First-principles data

MACE-MPA-0 (machine-learned potential) predicts that Sc2Mn2PbSi in Imma has a formation enthalpy of -0.28 eV atom⁻¹.
HSE03 gives Ir4Rh in C2/m a density of states within about 0.4 eV of the Fermi energy of 0.821 states/eV per atom.